With DFT-PBEsol, we obtain for the (100) surface of In2AlNSb2 [I-4m2, tetragonal] (6.2 Å thick layer) a workfunction of 4.45 eV. With RPBE+D3+SOC, we obtain for the (11-20) surface of GaAlP2 [R3m] (7.7 Å film) an E_vac − E_CBM of 4.18 eV. With r2SCAN+D3(BJ), we obtain for tin at the gallium position (site 1 of 3) in InGa3Se3S [P3m1, trigonal] (1 out of 12) an a of 3.810 Å, a mean dopant-site bond length (CN = 4) of 2.663 Å and a volume change per atom of 2.200 %. With SevenNet-l3i5 (machine-learned potential), we obtain for a neutral gallium self-interstitial in LiGaAsI [R3m, rhombohedral] (28-atom supercell, elemental reference states) a ΔEf of 1.36 eV. Calculations on Ge3SnSi2N8 [Pm, monoclinic] with DFT-PBEsol yield a static dielectric constant of 11.0. With DFT-PBEsol, we obtain for the (11-20) surface of ZrTiC2 [R-3m] (9.6 Å film) a density of electronic states g(E) within roughly 0.2 eV on either side of the Fermi level of 0.367 states/eV per atom. With DFT-PBEsol, we obtain for bismuth at the germanium position in GeSi2O6 [C2, monoclinic] (1 out of 4) a ΔE_sub of 3.70 eV. With r2SCAN+rVV10, we obtain for an ultrathin sheet of SnPtS2Se2 [C2/m, monoclinic] (layer number N = 1) an ionization potential of 6.27 eV. With DFT (LDA), we obtain for the (11-20) surface of lanthanum yttriate [P-3m1, trigonal] (7.5 Å thick layer) a calculated band gap of 2.83 eV. Calculations on substitutional copper in face-centered cubic metallic rhodium (1 out of 27) with DFT-PBEsol yield a density of electronic states g(E) within roughly 0.4 eV on either side of the Fermi level of 1.391 states/eV per atom. With TPSS, we obtain for germanium at the aluminum position in GaAl2Sb2As [Cm, monoclinic] (1 out of 10) a calculated energy separation between the highest filled and lowest empty states of 0.000 eV. With SevenNet-0 (machine-learned potential), we obtain for a neutral C interstitial in Fe3N [P6322] (24-atom cell, N-rich) a ΔEf of 0.10 eV. Calculations on neutral antisite gallium on the aluminum sublattice (site 1 of 2) in InGa4Al2Sb7 [Cm, monoclinic] (42-atom supercell, elemental reference states) with WC (remark: doubtful: it includes the strain energy of another functional's geometry) yield a ΔEf of 0.07 eV. Calculations on ReW2MoO12 [P4mm, tetragonal] with DFT-PBEsol yield an E_f of -2.00 eV atom⁻¹. Calculations on the (001) surface of CrB-type nickel monoboride (8.9 Å thick layer) with DFT (LDA) yield a γ_surf of 3.07 J/m^2. With DFT-PBEsol, we obtain for a neutral Te-on-Zn antisite in Cd2ZnTe3 [I-4m2] (30-atom cell, from the pure elements) a ΔEf of 2.12 eV.